- interstitial K in amorphous Si₂N₂O, q = +1, cell-to-cell mean: DFT (r2SCAN) (remark: a learned potential made the glass; the guest binds to a flaw of the glass in some cells) Q_Bader(K) at the initial minimum of the migration path 0.87 e, N↑ − N↓ in the initial state of migration 0 Bohr magnetons, first-neighbor distance of K at the starting point of the migration path 2.63 Å, E_strain of the glass (initial state of migration) 0.15 eV
- one K atom on free-standing monolayer h-BN with a single B vacancy whose 3 rim atoms are replaced by O, where it lands: r2SCAN+rVV10 q_Bader(K) 0.26 e, site-projected moment of K (Hirshfeld scheme) 0.66 Bohr magnetons, total magnetic moment 1 Bohr magnetons, minimum K–O separation 2.82 Å
- an extra K atom in amorphous AlN, charge +1, mean over cells: DFT (r2SCAN) (remark: a learned potential made the glass) K Bader charge, transition-state configuration of migration 0.65 e, total magnetization at the diffusion saddle point 0 Bohr magnetons, distance from K to its nearest atom at the transition state of migration 2.28 Å, saddle-point strain energy of the amorphous network during migration 3.95 eV
- one K atom on free-standing monolayer GaS with one S vacancy in the upper face, where it lands from below: r2SCAN+rVV10 q_Bader(K) 0.90 e, site-projected moment of K (Hirshfeld scheme) 0.00 Bohr magnetons, total magnetic moment 1 Bohr magnetons, minimum K–S separation 3.10 Å
- interstitial K in amorphous Zr₂Al₂O₇, charge state +1, averaged over the lowest-energy site in each cell: DFT (r2SCAN) (remark: a learned potential made the glass) q_Bader(K) 0.80 e, total magnetic moment 0 Bohr magnetons
- interstitial K in organosilicate glass (SiCOH) with a methyl-to-Si ratio of 1, charge state +1, averaged over the lowest-energy site in each cell: DFT (r2SCAN) (remark: the glass is a bond-switching model) q_Bader(K) 0.89 e, total magnetic moment 0 Bohr magnetons
- K-for-W substitution in amorphous W₂N, averaged over sites: DFT (r2SCAN) (remark: a learned potential made the glass) q_Bader(K) 0.50 e, atomic volume of K from Bader analysis 12.8 Å3, local magnetic moment of K 0.0 Bohr magnetons, nearest-neighbour distance from K 2.44 Å
- an extra K atom in amorphous In2O3, charge +1, mean over cells' lowest sites: DFT (r2SCAN) (remark: a learned potential made the glass) q_Bader(K) 0.79 e, total magnetic moment 0 Bohr magnetons
- one K atom on free-standing monolayer 1H-MoSe2 with O in place of one Se of the upper face, where it lands from below: r2SCAN+rVV10 q_Bader(K) 0.89 e, minimum K–Se separation 3.19 Å
- K-for-Ta substitution in amorphous Ta₃₆Si₁₄N₅₀, averaged over sites: DFT (r2SCAN) (remark: a learned potential made the glass) q_Bader(K) 0.66 e, atomic volume of K from Bader analysis 13.0 Å3, local magnetic moment of K 0.0 Bohr magnetons, nearest-neighbour distance from K 2.41 Å
- K-for-W substitution in amorphous WN, averaged over sites: DFT (r2SCAN) (remark: a learned potential made the glass) q_Bader(K) 0.67 e, atomic volume of K from Bader analysis 12.9 Å3, local magnetic moment of K 0.0 Bohr magnetons, nearest-neighbour distance from K 2.35 Å
- interstitial K in amorphous ZrSiO₄, q = +1, cell-to-cell mean: DFT (r2SCAN) (remark: a learned potential made the glass) Q_Bader(K) at the initial minimum of the migration path 0.89 e, N↑ − N↓ in the initial state of migration 0 Bohr magnetons, first-neighbor distance of K at the starting point of the migration path 2.62 Å, E_strain of the glass (initial state of migration) 0.29 eV
- single K atom on unsupported 1H-phase WS₂ monolayer with a pore left by removing one W and its full shell of six S, at its landing site: r2SCAN+rVV10 q_Bader(K) 0.86 e, site-projected moment of K (Hirshfeld scheme) 0.01 Bohr magnetons, total magnetic moment 1 Bohr magnetons, minimum K–S separation 3.31 Å, minimum K–W separation 3.96 Å
- one K atom on defect-free freestanding single-layer 1H-MoS₂, at its landing site: r2SCAN+rVV10 q_Bader(K) 0.90 e, minimum K–S separation 3.10 Å
- interstitial K atom in amorphous hydrogenated silicon carbonitride, a-SiCN:H, containing 21 at.% H, q = 0, cell-to-cell mean: DFT (r2SCAN) (remark: the glass is a bond-switching model; charge or spin leaves the guest in some cells) K Bader charge, transition-state configuration of migration 0.79 e, total magnetization at the diffusion saddle point 1 Bohr magnetons, distance from K to its nearest atom at the transition state of migration 2.07 Å, saddle-point strain energy of the amorphous network during migration 2.16 eV
- K/1H-MoTe₂ monolayer with one upper-face Te monovacancy (one K atom, no substrate), adsorption geometry, approach from the underside: r2SCAN+rVV10 q_Bader(K) 0.87 e, site-projected moment of K (Hirshfeld scheme) 0.00 Bohr magnetons, total magnetic moment 1 Bohr magnetons, minimum K–Te separation 3.41 Å
- an extra K atom in amorphous WO3, charge +1, mean over cells: DFT (r2SCAN) (remark: a learned potential made the glass) K Bader charge, transition-state configuration of migration 0.94 e, total magnetization at the diffusion saddle point 0 Bohr magnetons, distance from K to its nearest atom at the transition state of migration 2.60 Å, saddle-point strain energy of the amorphous network during migration 0.28 eV
- K single atom on pristine 1T-phase TiS₂ monolayer, free-standing, at its landing site: r2SCAN+rVV10 q_Bader(K) 0.90 e, site-projected moment of K (Hirshfeld scheme) 0.00 Bohr magnetons, total magnetic moment 0 Bohr magnetons, minimum K–S separation 3.06 Å
- K-for-Ta substitution in amorphous Ru₅₀Ta₅₀, averaged over sites: DFT (r2SCAN) (remark: a learned potential made the glass) q_Bader(K) 0.52 e, atomic volume of K from Bader analysis 13.2 Å3, local magnetic moment of K 0.0 Bohr magnetons, nearest-neighbour distance from K 2.72 Å
- an extra K atom in amorphous Al3O3N, charge +1, mean over cells' lowest sites: DFT (r2SCAN) (remark: a learned potential made the glass) q_Bader(K) 0.79 e, total magnetic moment 0 Bohr magnetons
- interstitial K in amorphous InGaZnO₄, charge state +1, averaged over the lowest-energy site in each cell: DFT (r2SCAN) (remark: a learned potential made the glass) q_Bader(K) 0.83 e, total magnetic moment 0 Bohr magnetons
- an extra K atom in hydrogenated amorphous carbon (a-C:H) with 36% H, charge +1, mean over cells' lowest sites: DFT (r2SCAN) (remark: the glass is a bond-switching model) q_Bader(K) 0.88 e, total magnetic moment 0 Bohr magnetons
- extra K atom in OSG (SiCOH) with a CH3:Si ratio of 1:3, q = +1, cell-to-cell mean: DFT (r2SCAN) (remark: the glass is a bond-switching model) Q_Bader(K) at the initial minimum of the migration path 0.92 e, N↑ − N↓ in the initial state of migration 0 Bohr magnetons, first-neighbor distance of K at the starting point of the migration path 2.77 Å, E_strain of the glass (initial state of migration) 0.26 eV
- K single atom on pristine 1T-phase HfS₂ monolayer, free-standing, at its landing site: r2SCAN+rVV10 q_Bader(K) 0.90 e, minimum K–S separation 3.08 Å